DFT results

IrNiSi (space group F-43m), (111) facet; RPA, on RPBE's structures; RPA adsorption energy of CO -1.45 eV
L12 CoNi3 (space group Pm-3m), (111) surface; r2SCAN; surface energy γ 2.13 J m-2